When an O atom (of a hydroxyl; neighbours Zn at 1.92 Å (which has 4 O), Zn at 2.07 Å (4 O), Zn at 2.09 Å (4 O); H at 0.997 Å; 1.0 Å from the defect) at interstitial H (charge +1; as a hydroxyl; nearest metals Zn at 2.3 Å, Zn at 2.4 Å, Zn at 2.5 Å, Zn at 2.7 Å and Zn at 3.0 Å) in Ga-Zn-O in the amorphous phase (Ga:Zn at. ratio 1:5) is calculated with r2SCAN ΔSCF (remark: a learned potential made the glass; without the cell's charged background, about 0.2 eV higher per unit of positive charge), the O 1s core-level binding energy shift relative to the O average in the defect-free film is 1.66 eV. We ran LAK ΔSCF on r2SCAN geometries on an O atom (neighbours Ga at 1.86 Å (which has 4 O), Zn at 1.94 Å (4 O), In at 2.14 Å (5 O)) in amorphous 1:3:2 indium-gallium-zinc oxide (defect-free, melt-quenched sample 5) (remark: not checked against measurements; a learned potential made the glass) and found that its O 1s core-level binding energy shift relative to the O average in the defect-free film is -0.27 eV. When an O atom (neighbours Ga at 1.84 Å (which has 4 O), Ga at 1.90 Å (5 O), Zn at 1.96 Å (5 O)) in amorphous 2:1:2 indium-gallium-zinc oxide (defect-free, melt-quenched sample 3) is calculated with r2SCAN ΔSCF (remark: not checked against measurements; a learned potential made the glass), the O 1s core-level binding energy shift relative to the O average in the defect-free film is -0.16 eV. When an O atom (neighbours Ga at 1.97 Å (which has 3 O), Ga at 1.98 Å (6 O), In at 2.08 Å (5 O), Ga at 2.28 Å (5 O); 2.54 Å from the defect) at an O vacancy holding two H (charge 0; as two H on metals; the missing O was bonded to 1 In and 2 Ga; nearest metals Ga at 1.9 Å, Ga at 2.0 Å, In at 2.2 Å, In at 3.5 Å and Ga at 3.7 Å) in amorphous In-Ga oxide (In:Ga = 1:1) is calculated with HSE06 ΔSCF on r2SCAN geometries (remark: not checked against measurements; a learned potential made the glass), the O 1s core-level binding energy shift relative to the O average in the defect-free film is 0.39 eV. When an O atom (of a hydroxyl; neighbours Zn at 1.97 Å (which has 4 O), In at 2.12 Å (6 O); H at 0.971 Å; 0.97 Å from the defect) at interstitial H (charge +1; as a hydroxyl; nearest metals Zn at 2.4 Å, In at 2.7 Å, Zn at 2.9 Å, Ga at 3.0 Å and Zn at 3.0 Å) in amorphous phase of InGaZnO$_{4}$ (3 K/ps quench) is calculated with LAK ΔSCF on r2SCAN geometries (remark: a learned potential made the glass; includes a lasting rearrangement of the glass; without the cell's charged background, about 0.2 eV higher per unit of positive charge), the O 1s core-level binding energy shift relative to the O average in the defect-free film is 1.27 eV. When an O atom (bonded to 2 Al at 1.75 to 1.78 Å and 1 Zn at 1.97 Å; 0.2 Å into the amorphous InGaZn4O7 from the interface) in a stack of a-Al$_{2}$O$_{3}$-coated a-InGaZn$_{4}$O$_{7}$ is calculated with r2SCAN ΔSCF on HSE06 geometries (remark: atoms' shifts narrowly missed their lab check; one small model of the interface), the ΔE$_{B}$(O 1s) referenced to the average line position inside the a-InGaZn$_{4}$O$_{7}$ layer is 0.39 eV. We ran HSE06 ΔSCF on r2SCAN+rVV10 geometries on an O atom (in C4H12HfO4; bonded to C and Hf, and to Si of the surface) of reacted Hf(OMe)4 (split into C3H9HfO3 (on O) and CH3O (on Si)) on amorphous SiO2 with 4.1 F per nm² (coverage 0.69 per nm²) (remark: not checked against measurements; one small patch, and a learned potential made the glass; the surface is metastable, as it has a lower form; other products may be lower) and found that its O 1s BE shift (ref. O bound to C and Hf in Hf(OMe)4 vapor) is 2.01 eV. When an O atom (bonded to 3 Hf at 2.06 to 2.11 Å; 1.5 Å into the amorphous HfO2 from the interface) in a stack of amorphous HfO$_{2}$ film on a monolayer of WS$_{2}$ is calculated with PBEsol ΔSCF on HSE06+D3(BJ) geometries (remark: atoms' shifts narrowly missed their lab check; one small model of the interface), the ΔE$_{B}$(O 1s) referenced to the average line position inside the a-HfO$_{2}$ layer is -0.15 eV, the initial-state O 1s core-level shift with respect to the average line position inside the a-HfO$_{2}$ is -0.06 eV and the total minus initial-state O 1s core-level shift (both relative to the mean line inside the amorphous HfO$_{2}$) is -0.09 eV. When an O atom (bonded to C, and to Si of the surface) of intact adsorbed CF3COOH on bare NiSi(010), in the setting Pnma, whose b is the shortest axis (coverage 0.89 per nm²) is calculated with PBEsol ΔSCF on r2SCAN+rVV10 geometries (remark: not checked against measurements; the thin slab distorts; the surface is metastable, as it has a lower form; at best metastable, as a reacted form is lower), the O 1s XPS chemical shift referenced to O bonded to C in the free CF$_{3}$COOH molecule after addition of the adsorbate-free surface's work function is -2.75 eV. When an O atom (bonded to 2 Si at 1.63 to 1.65 Å with an angle of 153°; 3.2 Å from the defect's centre; 0.9 Å into the amorphous SiO2 from the interface) at an N dangling bond (backed by two Si) with Se in place of the N (charge 0; 2.1 Å into the amorphous SiO2 from the interface) in a stack of nitrided SiO2 on Si(001) is calculated with PBEsol ΔSCF on HSE06 geometries (remark: atoms' shifts narrowly missed their lab check; one small model of the interface), the O 1s chemical shift relative to the same atom in the absence of the defect is 0.10 eV, the O 1s initial-state shift referenced to the same atom without the defect is 0.20 eV and the final-state contribution to the O 1s core-level shift relative to the same atom without the defect is -0.10 eV. When an O atom (bonded to 1 Sn at 1.92 Å and 2 In at 2.15 to 2.18 Å; bonded to the added Sn; 1.1 Å into the amorphous InGaZnO4 from the interface) at Sn on Ga's site with added H (charge +2; 3.1 Å into the amorphous InGaZnO4 from the interface) in a stack of a-SiO$_{2}$-coated a-InGaZnO$_{4}$ is calculated with r2SCAN ΔSCF on HSE06 geometries (remark: atoms' shifts narrowly missed their lab check; one small model of the interface), the O 1s binding energy shift relative to the average inside the defect-free amorphous InGaZnO$_{4}$ is 0.74 eV. We ran HSE06 ΔSCF on r2SCAN geometries on an O atom (of a hydroxyl; neighbours Ga at 1.93 Å (which has 4 O), Zn at 2.05 Å (4 O), In at 2.24 Å (6 O); H at 0.980 Å; 0.98 Å from the defect) at interstitial H (charge +1; as a hydroxyl; nearest metals Ga at 2.4 Å, Zn at 2.6 Å, In at 2.7 Å, Ga at 2.8 Å and In at 2.9 Å) in amorphous In-Ga-Zn oxide (In:Ga:Zn = 2:2:1) (remark: a learned potential made the glass; without the cell's charged background, about 0.2 eV higher per unit of positive charge) and found that its O 1s core-level binding energy shift relative to the O average in the defect-free film is 2.00 eV. We ran r2SCAN ΔSCF on a Ru-on-Al substitution in α-Al$_{2}$O$_{3}$ (R-3c) (charge -1, atom: O with 3 Al at 1.80 to 1.92 Å and 1 Ru at 2.07 Å, 2.1 Å from the defect) (remark: such values missed their lab check) and found that its change in oxygen 1s binding energy from its perfect-crystal value is -0.96 eV, its O 1s initial-state CLS vs. defect-free bulk is -0.75 eV and its screening contribution to the O 1s binding-energy shift with respect to the pristine crystal is -0.21 eV. We ran HSE06 ΔSCF on r2SCAN geometries on an O atom (neighbours Ga at 1.83 Å (which has 4 O), In at 2.10 Å (5 O), In at 2.13 Å (5 O); 3.0 Å from the defect) at an O vacancy holding one H (charge +1; as H on metal; the missing O was bonded to 3 In and 1 Ga; nearest metals Ga at 1.7 Å, In at 2.2 Å, In at 2.5 Å, Ga at 3.3 Å and In at 3.4 Å) in amorphous In-Ga oxide (In:Ga = 3:1) (remark: not checked against measurements; a learned potential made the glass; without the cell's charged background, about 0.2 eV higher per unit of positive charge) and found that its O 1s core-level binding energy shift relative to the O average in the defect-free film is 0.03 eV. We ran HSE06 ΔSCF on r2SCAN+rVV10 geometries on an O atom (bonded to C, and to Zr of the surface; O-C 1.27 Å, O-surface Zr 2.20 Å) of intact adsorbed Mo(CO)6 on clean m-ZrO$_{2}$(-111) (areal coverage of 0.75 per square nanometer) (remark: not checked against measurements) and found that its core-level O 1s binding-energy shift (relative to O bonded to C in gaseous hexacarbonylmolybdenum) is -3.61 eV. We ran HSE06 ΔSCF on r2SCAN geometries on an O atom (of a hydroxyl; neighbours Zn at 2.06 Å (which has 5 O), Zn at 2.12 Å (5 O), In at 2.20 Å (5 O); H at 0.995 Å; 1.0 Å from the defect) at interstitial H (charge -1; as a hydroxyl; nearest metals In at 2.5 Å, In at 2.6 Å, Zn at 2.6 Å, Zn at 2.8 Å and In at 2.9 Å) in amorphous 1:1:2 indium-gallium-zinc oxide (remark: a learned potential made the glass; metals trap two of the electrons, and in HSE06 such forms are almost never as stable as charge +1; without the cell's charged background, about 0.2 eV higher per unit of positive charge) and found that its O 1s core-level binding energy shift relative to the O average in the defect-free film is 0.39 eV.